Computed values

According to GGA-PBEsol, Ba1 Co1 Si2 [Pmmn] has a bulk modulus of 77 GPa.

According to DD-PBE0, a neutral S vacancy (site 1 of 2) in Zn6S2Se3Te [Cm] (36-atom cell) has a calculated widest gap near the Fermi level of 2.252 eV and a calculated gap between filled and empty levels of 2.252 eV.

At the r2SCAN meta-GGA level, a Cd atom occupying a Sn lattice site (Cd_Sn) (site 2 of 3) in Mg4 Pd2 Sn5 [P2/m] (1-in-15 replacement) (remark: doubtful) shows a substitution energy of -0.2 eV.

According to PBEsol+DMFT, a vanadium atom occupying a Cr lattice site in Cr1 Ir1 Ti2 [Fm-3m] (doped with 12.5% vanadium) has a largest lasting moment of a d shell in the paramagnet of 1.873 μB and a largest instantaneous moment of a d shell of 2.514 μB.

At the r2SCAN meta-GGA level, Al3 Au2 Hf2 Ir1 Zr1(010) surface [Amm2] (5.8 Å thick film) shows a work function of 3.6 eV.

At the GGA-PBEsol level, a neutral Si vacancy defect (Vac_Si) (site 2 of 3) in Ca2 Ir1 Pt3 Si4 [P-4m2] (30-atom simulation cell, with respect to the elemental phases) shows a formation energy of 1.6 eV.

At the r2SCAN0 level, a Ti atom occupying a vanadium lattice site (Ti_V) in F3 In1 V1 [Pm-3m] (1-in-6 replacement) shows a calculated gap between filled and empty levels of 1.991 eV, a net spin moment of the cell of 1 μB and a largest spin moment on one atom of 2.460 μB.

At the SOGGA level, neutral antisite Ru on the Cu sublattice (Ru_Cu) in Co1 Cu1 Ru2 [P-6m2] (periodic cell with 36 atoms) (remark: doubtful) shows a net spin moment of the cell of 8.403 μB.

According to HSE06 hybrid DFT, Mo substituting for Ta in Ba2TiTaO6 [Fm-3m] (1 in 4) (remark: doubtful) has a spin polarisation near the Fermi level of 90.82 % and a net spin moment of the cell of 5 μB.

According to r2SCAN meta-GGA, Cu4 Y1(001) surface [I4/mmm] (8.9 Å thick film) has a surface energy of 1.3 J/m2.

According to r2SCAN+SOC, La12PdAuIn4 [P-62m] (remark: doubtful: the cell and its end members may not have kept one structure) has an energy of mixing from La6PdIn2 and La6AuIn2 in the P-62m structure of -5.441 meV/atom.

According to PET-MAD-S 1.6 (machine-learned potential), Al1 Ga2 Sr1(001) surface [Pnma] (11.4 Å thick film) has a surface energy of 0.9 J/m2.